r²SCAN gives InCd2NaBr6 (space group R3, no. 146) a static dielectric constant ε0 of 14.1.
r²SCAN predicts that Hf2Sc2O5Se2 (space group I4/mmm, no. 139) has a static dielectric constant ε0 of 26.1.
GGA-PBEsol gives ScWN3 (space group P21/m) (remark: doubtful) a static dielectric constant ε0 of 23.3.
GGA-PBEsol predicts that SiC2N4 (space group Pn-3m, no. 224) (under 2 GPa) has a static dielectric constant ε0 of 4.7.
r2SCAN+D3(BJ)-ATM predicts that SrRbCO3F (space group P-6m2, no. 187) has a static dielectric constant ε0 of 6.8.
GGA-PBEsol gives Na2RbSbO4 (space group I-42m, no. 121) a static dielectric constant ε0 of 6.8.
r²SCAN predicts that LaLuO3 (space group P-6m2) has a static dielectric constant ε0 of 13.6. As measured, LaLuO3 (perovskite, Pnma) has a static permittivity of 22 (single crystal).
GGA-PBEsol predicts that PbCuAsO4 (space group P-1, no. 2) (-1.5% (001) biaxial strain) has a static dielectric constant ε0 of 13.2.
r²SCAN predicts that MgCu2SiSe4 (space group Pmn21) (+2.4% uniaxial strain along [010], other dimensions held) (remark: doubtful) has a static dielectric constant ε0 of 9.2.
LDA predicts that ordered ZnS0.8Te0.2 (space group I-4m2, no. 119) (remark: doubtful) has a static dielectric constant ε0 of 9.7.
r²SCAN predicts that wurtzite GaP (space group P63mc, no. 186) (-0.75% (10-10) biaxial strain) has a static dielectric constant ε0 of 11.0. In the lab, unstrained GaP (zincblende, F-43m) shows a static permittivity of 11.1 (298 K).
GGA-PBEsol predicts that AuYSr2O6 (space group Fm-3m, no. 225) (remark: doubtful: two programs disagree under PBEsol) has a static dielectric constant ε0 of 65.1.
GGA-PBEsol gives TiIn2F6 (space group C2/m, no. 12) (under +4.5% shear between [001] and [010]) a static dielectric constant ε0 of 28.1.
GGA-PBEsol gives AgMgRbTe2 (space group I-4m2, no. 119) (+1% [001] uniaxial strain, lateral dimensions fixed) a static dielectric constant ε0 of 11.7.
r²SCAN predicts that Cd2RbCsP2 (space group P4mm, no. 99) (remark: doubtful) has a static dielectric constant ε0 of 15.3.
r2SCAN+D3(BJ)-ATM gives BiAgFr2Cl6 (space group Fm-3m, no. 225) a static dielectric constant ε0 of 9.9.
r²SCAN gives shcherbinaite (V2O5) (remark: doubtful: two programs disagree under PBEsol) a static dielectric constant ε0 of 16.6. Experimentally, it has a static permittivity of 13.84.
GGA-PBEsol gives NaIBr2 (space group R-3m, no. 166) (remark: doubtful) a static dielectric constant ε0 of 7.8.
r²SCAN gives HfLa2CaO6 (space group R3, no. 146) a static dielectric constant ε0 of 21.0.
r²SCAN predicts that AlIn3P3As (space group R3m, no. 160) has a static dielectric constant ε0 of 12.2.
GGA-PBEsol predicts that In2PbI3Cl3 (space group P1) has a static dielectric constant ε0 of 15.0.
GGA-PBEsol gives Cd2MgS3 (space group P3m1, no. 156) (-3% (0001) biaxial strain) a static dielectric constant ε0 of 8.3.
GGA-PBEsol predicts that Sc2AgLiSe3Te (space group P1, no. 1) has a static dielectric constant ε0 of 9.4.
r²SCAN predicts that PtRbO6I (space group P312, no. 149) has a static dielectric constant ε0 of 6.8.